crystal & space group & case & theory & remark & result \\
\hline
gaseous Si(OMe)3(OAc) & - & name: (acetato)trimethoxysilane & B2GP-PLYP-D3(BJ)//ωB97X-D3(BJ) & not checked against measurements; the ion is at best metastable & adiabatic electron affinity -0.54 eV; anion vertical detachment energy 1.80 eV \\
gas-phase reaction Hf(NMe2)3(OMe) → HfH(NMe2)3 + HCHO & - & - & transition-state theory on ωB97M(2)//PBE0-D3(BJ) & not checked against measurements; the saddle lies below the separated products & log10 of the high-pressure rate constant in s⁻¹ (200 °C) -13.5; log10 of the high-pressure rate constant in s⁻¹ (300 °C) -8.8; log10 of the high-pressure rate constant in s⁻¹ (400 °C) -5.5 \\
bare Ru(0001) slab & - & reaction Ru(tmm)(CO)3 → Ru(tmm)(CO)2* + CO* (Ru(tmm)(CO)3 = tricarbonyl(trimethylenemethane)ruthenium) at a full inhibitor layer of 3-hexyne (bound by hexyne → C6H9* + ½ H2; 3.2 per nm²), 1.57 nm² cell, gas at 10 Pa & transition-state theory on rev-vdW-DF2//r²SCAN+rVV10 & not checked against measurements; with estimated vibrations & log10 of the net rate per site in s⁻¹, ignoring competing reactions (150 °C) -21.3; log10 of the net rate per site in s⁻¹, ignoring competing reactions (250 °C) -17.5; log10 of the net rate per site in s⁻¹, ignoring competing reactions (350 °C) -14.9 \\
hexagonal boron nitride & - & carbon incorporated on the nitrogen sublattice, at the measured lattice, charge 0, spin 1/2, about D3h symmetry, nucleus: N with 3 B at 1.44 to 1.45 Å, 2.54 Å from the atom with the most spin, mean of 6 alike & r²SCAN on HSE06 geometries & - & quadrupole coupling eQVzz/h of ¹⁴N -0.48 MHz; net spin on the atom (in its Voronoi cell) 0.026 electrons \\
gas-phase dissociation MoMe(CO) → MoMe + CO & - & - & r²SCAN-D4//ωB97X-D3(BJ) & not checked against measurements & bond dissociation energy at 0 K 1.11 eV \\
zinc-blende GeSi & - & interstitial zinc, ordered model, neutral & PBEsol (partly with r²SCAN force constants) + T-matrix and Boltzmann transport & the same calculation in r2SCAN missed its lab check; from a small supercell, whose images affect the defect strongly; the real, disordered material conducts heat much less well & threshold defect concentration (lowering the lattice thermal conductivity at 300 K by 10%) 3.1e+18 cm⁻³; threshold defect concentration (lowering the lattice thermal conductivity at 300 K by 50%) 6.3e+19 cm⁻³ \\
a-HfO$_2$ (6.7 OH/nm²) & - & dichlorobis(cyclopentadienyl)hafnium adsorbed on a full inhibitor layer of aniline (bound by aniline + OH* → C6H6N* + H2O; 4.2 per nm²), 1.19 nm² cell, gas at 10 Pa & transition-state theory on r²SCAN+rVV10 & not checked against measurements; one patch of a glass that a learned potential made; with estimated vibrations & log10 of the equilibrium fractional coverage by the intact molecule, ignoring reactions (250 °C) -7.6 \\
amorphous oxide of In and Zn in the atomic ratio 1:3 & - & O atom (bonded to 1 In and 3 Zn; 3.19 Å from the defect) at an O vacancy holding two H (charge +2; as one H on metal and a hydroxyl; the missing O was bonded to 1 In and 3 Zn; nearest metals Zn at 1.9 Å, Zn at 1.9 Å, In at 2.4 Å, Zn at 2.5 Å and Zn at 3.0 Å) & LAK on r²SCAN geometries & such values missed their lab check; a learned potential made the glass & quadrupole coupling C_Q of ¹⁷O 1.56 MHz \\
aqueous conversion of [VOCl2(H2O)3]⁺ (distorted octahedral, singlet) to [VOCl2(H2O)2]⁺ (square pyramidal, singlet) & - & balanced by liquid water & LC-ωPBE-D3(BJ)/SMD//B3LYP-D4 with no outer waters & not checked against measurements & standard Gibbs energy change at 25 °C 13.7 kJ/mol \\
the aqueous cleavage of the Si-Ge bond of Si(SiH3)2(OH)-GeH3 (a cluster model of SiGe) by HF2⁻ & - & 3 further explicit waters, etchant at 1 mol/L, associative path & ωB97M-V/C-PCM//B3LYP-D4 & this method missed its lab check & Gibbs energy of the reactant complex relative to the separated reactants (25 °C) 25.2 kJ/mol; Gibbs energy of the first transition state relative to the separated reactants (Si-F forms and 2 H transfers, 25 °C) 47.3 kJ/mol; Gibbs energy of the first intermediate relative to the separated reactants (adduct, 25 °C) 34.5 kJ/mol; Gibbs energy of the second intermediate relative to the separated reactants (with the bond broken and a new group on the center, 25 °C) 41.0 kJ/mol; Gibbs energy of the product complex relative to the separated reactants (25 °C) -72.4 kJ/mol \\
HfO$_2$/SiO$_2$ on strained Si$_{0.75}$Ge$_{0.25}$(001) with the in-plane lattice constant of Si & - & interstitial H (charge +1; 0.9 Å into the Si0.75Ge0.25 from the Si0.75Ge0.25/SiO2 interface at the channel's upper face; nearest its centre are H at 0.0 Å, Si at 1.6 Å and Si at 1.6 Å) in a stack & PBEsol on HSE06 geometries & atoms' shifts narrowly missed their lab check; one small model of the interface; the alloy is an ordered stand-in & initial-state Si 2p binding-energy shift caused by the defect (one atom 3.9 Å from the defect's centre, the higher in value of 2 sorts there) 0.42 eV; initial-state Si 2p binding-energy shift caused by the defect (one atom 4.0 Å from the defect's centre) 0.33 eV; initial-state Si 2p binding-energy shift caused by the defect (one atom 4.1 Å from the defect's centre) 0.28 eV \\
HfCp(NMe2)3 adsorbed on amorphous Si3N4 with 4.3 NH2 and 4.3 NH per nm² & - & coverage 0.86 per nm², intact & ωB97M-V//r²SCAN+rVV10 & not checked against measurements; one small patch, and a learned potential made the glass; the surface is metastable, as it has a lower form & adsorption energy (negative if bound) -1.15 eV \\
reaction FeBr(CO)$_2$(g) + e⁻ → Fe(CO)$_2$⁺(g) + Br(g) + 2e⁻ & - & - & r²SCAN-D4//ωB97X-D3(BJ) & not checked against measurements; a ground state's spin is unsure & thermochemical threshold energy at 0 K 10.48 eV \\
the aqueous cleavage of the Ga-O bond of Ga(OH)2(H2O)-OSn(OH)3 (a cluster model of an oxide of In, Ga, Zn or Sn, such as IGZO or ITO) by OH⁻ & - & 3 further explicit waters, etchant at 1 mol/L, hydrolysis & ωB97M-V/SMD//B3LYP-D4 & this method missed its lab check; includes the metal's uptake of water; the metal may hold too few waters; forms with a further bridge, which can be much lower, were left out & Gibbs energy of the reactant complex relative to the separated reactants (25 °C) -116.8 kJ/mol; Gibbs energy of the transition state relative to the separated reactants (Ga-O breaks, 25 °C) -94.6 kJ/mol; Gibbs energy of the product complex relative to the separated reactants (25 °C) -95.7 kJ/mol \\
bare Mo(110) slab & - & reaction MoO2Cl2 → MoO2Cl* + Cl* at a full inhibitor layer of butanal (bound by butanal → C4H7O* + ½ H2; 5.9 per nm²), 1.54 nm² cell, gas at 10 Pa & transition-state theory on r²SCAN+rVV10 & not checked against measurements; from a constrained structure, not a true saddle; the adsorbed precursor is ionized, so this holds only at about one per cell; the inhibitors move aside, over an unknown barrier; the product can fall back, so it assumes a further step that takes 1 s; with estimated vibrations & log10 of the net rate per site in s⁻¹, ignoring competing reactions (250 °C) -19.7; log10 of the net rate per site in s⁻¹, ignoring competing reactions (400 °C) -18.5; log10 of the net rate per site in s⁻¹, ignoring competing reactions (550 °C) -17.7 \\
InGaZnO$_4$ in the amorphous phase & - & O atom (neighbours Ga at 1.87 Å (which has 3 O), Zn at 1.98 Å (4 O), Zn at 2.01 Å (4 O), Zn at 2.11 Å (6 O); 2.68 Å from the defect) at an O vacancy (charge +1; the missing O was bonded to 1 In, 1 Ga and 1 Zn; nearest metals Ga at 1.7 Å, Zn at 2.1 Å, In at 2.2 Å, Zn at 2.8 Å and Zn at 3.0 Å) & HSE06 on r²SCAN geometries & a learned potential made the glass; this form is never the stable one in HSE06 & net s spin on the atom (in its PAW sphere) 0.004 electrons; net p spin on the atom (in its PAW sphere) 0.047 electrons \\
gaseous Hf(NMe2)3 & - & - & PBE0-D3(BJ) & - & Hf-N distance (centre to ligand) 2.024 Å; intrinsic atomic orbital charge on the central Hf 0.98 e; Bader charge on the central Hf 1.86 e \\
Ge4Se3S & P-1 & interstitial C, an ordered alloy, in the growth that favours it most, with chemical potentials relative to the elements of 0 eV for C & r²SCAN+rVV10 with HSE06 band edges & a lower state may be missing; not checked against measurements & formation energy with Fermi level in mid gap 2.87 eV \\
free pair of neutral nitrogen and lanthanum atoms & - & lowest electronic state found, head-on collision, by centre-of-mass energy & scalar-relativistic r²SCAN & not checked against measurements & distance of closest approach (at 300 eV) 0.676 Å; distance of closest approach (at 1000 eV) 0.4586 Å; distance of closest approach (at 3000 eV) 0.2968 Å \\
dissociative electron attachment to gas-phase RuO$_2$Cl$_2$ yielding Cl⁻ and RuO$_2$Cl & - & - & PBE0-D3(BJ)//ωB97X-D3(BJ) & not checked against measurements & thermochemical threshold energy at 0 K -1.16 eV \\
Zn,O-codoped wurtzite Al$_{0.75}$Sc$_{0.25}$N with 8.33% of the cation sites occupied by Zn and 8.33% of the anion sites by O & - & stress-free, one quasi-random Al32Sc12Zn4N44O4 cell, uniform polarization reversal through the layered hexagonal structure & r²SCAN+rVV10 & - & volume per cation site (at the transition state) 21.56 Å³; c/a ratio (at the transition state) 1.287; computed band gap (at the transition state) 2.23 eV \\
H atom transfer from adsorbed C$_2$H$_4$ to the Si-terminated NiSi$_2$(111) surface, leaving CH$_2$CH* & - & - & optB88-vdW//rev-vdW-DF2 & not checked against measurements & reaction energy (each species adsorbed separately) 0.38 eV \\
gas-phase reaction Hf(CH3)2Cp2 + cyclo[OSiH2OSiH2OSiH2] → Hf(OSiH2OSiH2OSiH2CH3)(CH3)Cp2 & - & second reactant: a molecular model of a siloxane ring of three Si; surface modeled: silica & PW6B95-D3(BJ)//ωB97X-D3(BJ) & not checked against measurements & reaction enthalpy at 298 K -114.3 kJ/mol \\
CoH(PF$_3$)$_2$* → CoH(PF$_3$)* + PF$_3$* on Co/Si-terminated CoSi(100) & - & - & harmonic transition-state theory on optB88-vdW//rev-vdW-DF2 & the same calculation in rev-vdW-DF2 missed its lab check on barriers & log10 of the forward rate constant in s⁻¹ (200 °C) 4.4; log10 of the forward rate constant in s⁻¹ (300 °C) 5.8; log10 of the forward rate constant in s⁻¹ (400 °C) 6.9; log10 of the backward rate constant in s⁻¹ (300 °C, per site at unit coverages) 3.0 \\